orthorhombic WTa2Si6 (C222); OFR2; density of states within about 0.2 eV of the Fermi level 0.271 states/eV per atom
monoclinic Zn2Be2Se3S (Cm); r²SCAN+D3(BJ)-ATM; mean electronic relative permittivity 5.798; long-wavelength refractive index (mean over directions) 2.408
orthorhombic Hg2Cd2MgSe5 (Imm2); LDA; volume 27.5 Å³/atom
rhombohedral Bi2Pb3S6 (R-3m); rVV10; lowest optical phonon at the zone centre (negative if imaginary) 22.61 cm⁻¹
triclinic TaLa2KS4O2 (P-1); vdW-DF2; electron effective mass 0.93 m_e
monoclinic magnesium metastannate (MgSnO3) (P21/m); HSE06+D3; lowest optical phonon at the zone centre (negative if imaginary) 89.50 cm⁻¹
orthorhombic In2Ru (Fddd); r2SCAN; elastic Debye temperature 294.5 K
Ti2WNi (Immm); r2SCAN; lattice constant a 4.346 Å; lattice constant b 4.347 Å; lattice constant c 6.145 Å; density 9.678 g/cm³; mean distance to the nearest neighbour 2.661 Å; mean distance from Ni to its 8 nearest neighbours 2.661 Å
In5As2Sb3 (R-3m); HSE06; density of states within about 0.2 eV of the Fermi level 0.476 states/eV per atom
cubic MoV3 (Fm-3m); LDA; volume 13.1 Å³/atom
hexagonal SnMn (P6/mmm); HISS; computed band gap 0.00 eV
tetragonal WZn2CuAs4 (I-42m); HISS; volume 22.4 Å³/atom